Computed values

Fm-3m NdS(100) on Pm-3m KNiF3(100) by r2SCAN+rVV10 → closest atomic contact across the interface 2.36 Å, dipole potential step across the interface -0.79 eV
Cu(100) (Fm-3m)/FeP$_{2}$(101) (Pnnm) stack by r2SCAN+rVV10 → closest atomic contact across the interface 2.27 Å, dipole potential step across the interface -0.44 eV
Co$_{2}$FeAl(110) (Fm-3m)/BiFeO$_{3}$(11-20) (R3c) stack by r2SCAN+rVV10 → closest atomic contact across the interface 1.86 Å, dipole potential step across the interface 0.75 eV
a-HfO$_{2}$–crystalline HfScN$_{2}$ interface by r²SCAN (remark: a learned potential made the glass; this method failed its lab check) → effective gate work function φ$_{m}$,eff 3.363 eV
CoPt(001) (P4/mmm)/YOF(0001) (R-3m) stack by r2SCAN+rVV10 → closest atomic contact across the interface 2.22 Å, dipole potential step across the interface 0.92 eV
Pm-3m MgAu(100) on P42/mnm ZnSb2O6(100) by r2SCAN+rVV10 with HSE06 band edges (remark: this method failed a lab check: a barrier's change between two metals on one substrate) → Schottky barrier height for electrons -0.09 eV, Schottky barrier height for holes 2.90 eV
CdTe/Hg$_{0.3125}$Mg$_{0.6875}$Se$_{0.1875}$Te$_{0.8125}$ heterojunction, pseudomorphic on CdTe(001) by HSE06 with spin–orbit coupling → ΔE$_{c}$ (Hg$_{0.3125}$Mg$_{0.6875}$Se$_{0.1875}$Te$_{0.8125}$ relative to CdTe) -0.005 eV, ΔE$_{v}$ (CdTe relative to Hg$_{0.3125}$Mg$_{0.6875}$Se$_{0.1875}$Te$_{0.8125}$) 0.228 eV, computed band gap of CdTe 1.266 eV, computed band gap of Hg$_{0.3125}$Mg$_{0.6875}$Se$_{0.1875}$Te$_{0.8125}$ 1.489 eV
HfN(111)/GaN(0001) interface with S substituted for N, 2.85×10¹⁴ per cm² by r²SCAN (remark: carriers limit the shift; includes band bending; a lone dopant may differ; an idealized interface; this method failed its lab check on Si and Ge) → change in electron barrier height upon doping -0.09 eV
MoS$_{2}$(0001) (P6$_{3}$/mmc)/AgAlS$_{2}$(101) (I-42d) stack by r2SCAN+rVV10 → ideal work of separation 0.31 J/m^2, closest atomic contact across the interface 2.72 Å, dipole potential step across the interface -0.32 eV
HfO$_{2}$(111) (Fm-3m)/HfS$_{2}$(0001) (P-3m1) stack by r2SCAN+rVV10 with HSE06 band edges → ΔE$_{v}$ (HfO$_{2}$ relative to HfS$_{2}$) -0.23 eV, ΔE$_{c}$ (HfO$_{2}$ relative to HfS$_{2}$) 3.36 eV
Re(0001)/SrO-ended SrTiO$_{3}$(001) interface by r2SCAN+rVV10 (remark: the interface didn't stay intact) → interfacial separation 2.48 Å
Ca$_{4}$Bi$_{2}$O(001) (I4/mmm) contacted by Y$_{2}$C(10-14) (R-3m) by r2SCAN+rVV10 with HSE06 band edges (remark: this method failed a lab check: a barrier's change between two metals on one substrate) → Schottky barrier height for electrons 0.19 eV, Schottky barrier height for holes 0.73 eV